Computed values

Ga2Al5P4Sb3 (R3m) | GGA-PBEsol | shear modulus (Hill average): 35.65 GPa | Young's modulus (Hill average): 90.82 GPa | elastic constant C11: 118.2 GPa | elastic constant C12: 43.95 GPa | elastic constant C13: 35.27 GPa
Ta4Mo3 (C2/m) | EAM (force field) | shear modulus (Hill average): 86.10 GPa | Young's modulus (Hill average): 228.0 GPa | Poisson's ratio (Hill average): 0.324 | longitudinal speed of sound in a polycrystal: 4.826 km/s | transverse speed of sound in a polycrystal: 2.463 km/s | elastic Debye temperature: 320.1 K
Sr2ZnAsBi (Cmc2_1) | PET-OMat-S+D3(BJ) (machine-learned potential) | shear modulus (Hill average): 25.66 GPa | Young's modulus (Hill average): 62.36 GPa | Poisson's ratio (Hill average): 0.215 | longitudinal speed of sound in a polycrystal: 3.496 km/s | transverse speed of sound in a polycrystal: 2.107 km/s | elastic Debye temperature: 222.9 K
Ag3Cu (R-3m) | MACE-MPA-0 (machine-learned potential) | shear modulus (Hill average): 28.18 GPa | Young's modulus (Hill average): 76.54 GPa | elastic constant C11: 140.4 GPa | elastic constant C12: 71.40 GPa | elastic constant C13: 60.35 GPa | elastic constant C33: 145.1 GPa
Sr2UNiO6 (Fm-3m) | PBEsol+U | shear modulus (Hill average): 49.69 GPa | Young's modulus (Hill average): 133.1 GPa | elastic constant C11: 223.1 GPa | elastic constant C12: 95.06 GPa | elastic constant C44: 41.91 GPa | highest zone-centre vibration of the computed cell: 727.0 cm⁻¹
Th2PAsO (P2/m) | SevenNet-l3i5 (machine-learned potential) | shear modulus (Hill average): 28.82 GPa | Young's modulus (Hill average): 78.19 GPa | highest zone-centre vibration of the computed cell: 571.9 cm⁻¹ | Poisson's ratio (Hill average): 0.357 | longitudinal speed of sound in a polycrystal: 3.950 km/s | transverse speed of sound in a polycrystal: 1.865 km/s
Ca2CdPAs (Cmc21) | PET-MAD-S 1.6 (machine-learned potential) | shear modulus (Hill average): 32.43 GPa | Young's modulus (Hill average): 79.74 GPa | highest zone-centre vibration of the computed cell: 282.8 cm⁻¹ | Poisson's ratio (Hill average): 0.230 | longitudinal speed of sound in a polycrystal: 4.784 km/s | transverse speed of sound in a polycrystal: 2.834 km/s
Pd2NiAu (R-3m) | EAM (force field) | shear modulus (Hill average): 41.59 GPa | Young's modulus (Hill average): 115.5 GPa | elastic constant C11: 241.0 GPa | elastic constant C12: 144.1 GPa | elastic constant C13: 130.4 GPa | elastic constant C33: 251.7 GPa
Zr2Te3Se (Cm) | MACE-MPA-0 (machine-learned potential) | shear modulus (Hill average): 27.70 GPa | Young's modulus (Hill average): 68.83 GPa | highest zone-centre vibration of the computed cell: 175.1 cm⁻¹ | energy of mixing from ZrTe2 and ZrSe2 in the C2/m structure: 5.674 meV/atom | Poisson's ratio (Hill average): 0.242 | longitudinal speed of sound in a polycrystal: 3.417 km/s
Ti3VCN3 (R3m) | PET-OMAD-S (machine-learned potential) | shear modulus (Hill average): 164.0 GPa | Young's modulus (Hill average): 410.9 GPa | elastic constant C11: 489.5 GPa | elastic constant C12: 155.9 GPa | elastic constant C13: 187.8 GPa | elastic constant C33: 454.0 GPa
Zr5Ta3Co2Ni2 (Cm) | MACE-MPA-0 (machine-learned potential) | shear modulus (Hill average): 43.40 GPa | Young's modulus (Hill average): 118.9 GPa | highest zone-centre vibration of the computed cell: 204.9 cm⁻¹ | energy of mixing from Ta4CoNi and Zr4CoNi in the Cmme structure: 37.61 meV/atom | Poisson's ratio (Hill average): 0.370 | longitudinal speed of sound in a polycrystal: 4.613 km/s
MnFeCo2 (I-4m2) | MEAM (force field) | shear modulus (Hill average): 66.00 GPa | Young's modulus (Hill average): 177.7 GPa | elastic constant C11: 250.4 GPa | elastic constant C12: 173.2 GPa | elastic constant C13: 163.4 GPa | elastic constant C33: 238.7 GPa
Cs3RbBr4F4 (Amm2) | r²SCAN | shear modulus (Hill average): 7.77 GPa | Young's modulus (Hill average): 20.69 GPa | energy of mixing from RbBrF and CsBrF in the I4/mmm structure: 5.488 meV/atom | Poisson's ratio (Hill average): 0.332 | longitudinal speed of sound in a polycrystal: 2.755 km/s | transverse speed of sound in a polycrystal: 1.383 km/s
CuAg3Zn2Zr2Se8 (C2) | PET-OMat-S (machine-learned potential) | shear modulus (Hill average): 11.78 GPa | Young's modulus (Hill average): 32.73 GPa | highest zone-centre vibration of the computed cell: 255.9 cm⁻¹ | energy of mixing from Cu2ZnZrSe4 and Ag2ZnZrSe4 in the Fmm2 structure: 2.573 meV/atom | Poisson's ratio (Hill average): 0.389 | longitudinal speed of sound in a polycrystal: 3.499 km/s
Pt2AuCu (R-3m) | PET-OMAD-S (machine-learned potential) | shear modulus (Hill average): 56.03 GPa | Young's modulus (Hill average): 154.3 GPa | elastic constant C11: 343.2 GPa | elastic constant C12: 172.4 GPa | elastic constant C13: 147.1 GPa | elastic constant C33: 283.4 GPa
WRu5Si4 (P4/mmm) | GGA-PBEsol | shear modulus (Hill average): 124.0 GPa | Young's modulus (Hill average): 325.7 GPa | elastic constant C11: 544.8 GPa | elastic constant C12: 146.8 GPa | elastic constant C13: 185.0 GPa | elastic constant C33: 489.7 GPa